wurtzite Al0.75Sc0.25N with Ga on 8.33% of the cation sites, (0001) film at +3% biaxial strain, one quasi-random Al32Sc12Ga4N48 cell, uniform polarization reversal through the layered hexagonal structure by r²SCAN+rVV10 (remark: not checked against measurements) → ferroelectric switching barrier 126.2 meV per formula unit, total energy change on polarization reversal with the dopant configuration frozen 4.2 meV per formula unit
AlN (wurtzite), Ca content 25% and Ta content 12.5% of cation sites, 0 GPa, one Al30Ca12Ta6N48 quasirandom supercell, spatially uniform +P to −P switching through P6_3/mmc by r²SCAN+rVV10 (remark: not checked against measurements) → ferroelectric switching barrier 163.9 meV per formula unit, total energy change on polarization reversal with the dopant configuration frozen 20.7 meV per formula unit, c-axis spontaneous polarization, half the polarization change on switching 115.0 μC/cm2
polar orthorhombic (Pca21) Hf0.5Zr0.5O2, (001) film, -2% biaxial strain, Hf16Zr16O64 SQS cell, homogeneous polarization switching via the tetragonal phase by HSE06 on r²SCAN+rVV10 geometries (remark: not checked against measurements) → ferroelectric switching barrier 60.9 meV per formula unit
charge-compensated Gd/Ge co-doped polar orthorhombic HfO2 (Pca2_1) with Gd on 12.5% and Ge on 6.25% of cation sites and vacancies on 3.12% of O sites, stress-free, single Hf26Gd4Ge2O62 special quasirandom structure, lowest-barrier path found without constraints for polarization reversal in 32 formula units by PBEsol (remark: not checked against measurements) → ferroelectric switching barrier 106.9 meV per formula unit
Pca2₁ Hf0.5Zr0.5O2 with 12.5% La on cation sites and 6.25% F on anion sites, zero stress, one Hf14Zr14La4O60F4 SQS supercell, coherent switching path through the t-phase by PBEsol (remark: not checked against measurements; the tetragonal structure is distorted) → ferroelectric switching barrier 43.8 meV per formula unit, total energy change on polarization reversal with the dopant configuration frozen 29.4 meV per formula unit, c-axis spontaneous polarization, half the polarization change on switching 41.1 μC/cm2
vacancy-compensated Mn-doped Pca2₁ Hf0.5Zr0.5O2, Mn on 6.25% of cation sites and vacancies on 3.12% of O sites, zero external stress, single Hf15Zr15Mn2O62 SQS cell, concerted ferroelectric switching by O migration across the cation layers via Pbcm by PBEsol (remark: not checked against measurements) → ferroelectric switching barrier 137.6 meV per formula unit, total energy change on polarization reversal with the dopant configuration frozen 1.2 meV per formula unit, c-axis spontaneous polarization, half the polarization change on switching 64.5 μC/cm2
w-Al0.75Sc0.25N:(Zn,O) with Zn substituting 8.33% of cations and O substituting 8.33% of anions, stress-free, single Al32Sc12Zn4N44O4 special quasirandom structure, lowest-barrier path found without constraints for polarization reversal in 48 formula units by HSE06 on r²SCAN+rVV10 geometries (remark: not checked against measurements) → ferroelectric switching barrier 77.4 meV per formula unit
vacancy-compensated Lu-doped Pca2₁ ZrO2, Lu on 6.25% of cation sites and vacancies on 1.56% of O sites, stress-free, single Zr30Lu2O63 special quasirandom structure, lowest-barrier path found without constraints for polarization reversal in 32 formula units by r2SCAN (remark: not checked against measurements) → ferroelectric switching barrier 27.5 meV per formula unit